* HfNiSi3 in Cmmm: PBEsol near-Fermi-level density of states (DOS, window half-width ≈ 0.2 eV) 0.203 states/eV per atom, Voigt–Reuss–Hill shear modulus 95.52 GPa, Young's modulus (Voigt–Reuss–Hill average) 239.5 GPa, ν_VRH 0.254, longitudinal acoustic velocity (polycrystalline average) 6.281 km s⁻¹, shear sound speed (polycrystalline) 3.609 km s⁻¹
* Mg3Sc2Co2 intermetallic in C2/m, monoclinic, uniaxially strained by -2.4% along [001]: OFR2 near-Fermi-level density of states (DOS, window half-width ≈ 0.2 eV) 0.624 states/eV per atom